DFT results

When Zn2Si2SbP3 (001) (C2) is calculated with r2SCAN, the surface energy is 0.73 J/m2.
When intermetallic Nb3Ru4Zn (103) (P4/mmm) is calculated with r2SCAN, the surface energy is 2.61 J/m2.
We ran r2SCAN on the (110) surface of Fe6GaAl5 (Cmmm) and found that its surface energy is 2.12 J/m2.
When intermetallic CaLu2Co9 (01-12) (R-3m) is calculated with r2SCAN, the surface energy is 1.84 J/m2.
When Cd7Al8SnSb8Te8 (321) (P1) is calculated with r2SCAN, the surface energy is 0.37 J/m2.
When the (210) surface of orthorhombic MgGeN2 (Pna21) is calculated with PBEsol (remark: may be polar), the surface energy is 1.94 J/m2.
When the (201) surface of Pd3P (Pnma) is calculated with r2SCAN, the surface energy is 1.26 J/m2.
We ran r2SCAN on the (001) surface of Ni3PdSn4 (P21/m) (no spin) and found that its surface energy is 1.13 J/m2.
We ran r2SCAN on sigma-phase Nb2Al (111) and found that its surface energy is 2.43 J/m2.
When Ba4SbAsO (101) (I4mm) is calculated with r²SCAN+rVV10, the surface energy is 0.59 J/m2.
When the (10-12) surface of Hf4AlC3 (P63/mmc) is calculated with r2SCAN, the surface energy is 2.45 J/m2.
When pentacalcium trialuminate (111) (Cmc21) is calculated with r2SCAN, the surface energy is 1.28 J/m2.
We ran r²SCAN+rVV10 on intermetallic In2Sn5Bi2 (20-1) (C2/m) (remark: perhaps lowered by a distortion) and found that its surface energy is 0.39 J/m2.
We ran LDA on the (210) surface plane of niobium nitride (Nb3N) (Pnma) and found that its surface energy is 2.67 J/m2.
When hexagonal FeInO3 (0001) is calculated with r²SCAN+U (remark: may be polar), the surface energy is 1.52 J/m2.
When the (001) surface plane of calcium rhodium silicide (Ca2Rh3Si5) (C2/c) is calculated with r2SCAN, the surface energy is 1.23 J/m2.
We ran r2SCAN on the (130) surface plane of strontium cadmium arsenide (Sr2CdAs2) (Cmc21) and found that its surface energy is 0.66 J/m2.
We ran r2SCAN on Ba3Si2As4 (24-1) (C2/c) and found that its surface energy is 0.45 J/m2.
We ran r2SCAN on the (112) surface of GeS2 (I-42d) and found that its surface energy is 0.45 J/m2.
We ran r2SCAN on the (0001) surface plane of indium titanium nitride (InTi4N3) (P63/mmc) and found that its surface energy is 1.78 J/m2.
When the (110) surface plane of sodium copper antimonide (Na2CuSb) (Cmcm) is calculated with r²SCAN+rVV10, the surface energy is 0.48 J/m2.
We ran r²SCAN+rVV10 on the (110) surface plane of scandium antimonide (Sc4Sb3) (I-43d) and found that its surface energy is 1.22 J/m2.
When intermetallic ErNiSn (101) (Pnma) (without spin polarization) is calculated with r2SCAN, the surface energy is 1.19 J/m2.
When the (10-11) surface of LaPd5 (P6/mmm) is calculated with r2SCAN, the surface energy is 1.51 J/m2.
We ran r2SCAN on intermetallic MnFeCo2 (112) (P4/mmm) and found that its surface energy is 2.72 J/m2.
We ran r2SCAN on intermetallic SrAg2 (031) (Imma) and found that its surface energy is 0.75 J/m2.
We ran r2SCAN on the (001) surface of Cs4Ca3F10 (I4/mmm) and found that its surface energy is 0.16 J/m2.
When the (11-20) surface of KBS2 (R-3c) is calculated with r2SCAN, the surface energy is 0.28 J/m2.
When the (111) surface of Ag4Hg3Sn2Se9 (P1) is calculated with r²SCAN+rVV10, the surface energy is 0.39 J/m2.
When the (100) surface plane of barium strontium oxide (BaSrO2) (I41/amd) is calculated with r2SCAN, the surface energy is 0.45 J/m2.
When the (111) surface plane of strontium lutetium niobium oxide (Sr2LuNbO6) (P21/c) is calculated with r2SCAN, the surface energy is 1.25 J/m2.
When Cu2GaBO4 (112) (I-4) is calculated with r2SCAN, the surface energy is 0.87 J/m2.